{"formula": "CHA-framework SiO₂ (1 Ge, Cu sited at Ga)", "xc": "r2SCAN-D4", "binding of CO [kJ/mol]": 150, "binding of N2 [kJ/mol]": 69.7, "binding of CO2 [kJ/mol]": 40.0, "largest sphere that passes [Å]": 3.1}